Computed values

At the r²SCAN level, SrMg2Al2 in I4/mmm shows a cell volume per atom of 25.8 Å3/atom.
At the r²SCAN level, VMo6 in R-3m shows a bulk modulus B of 263 GPa.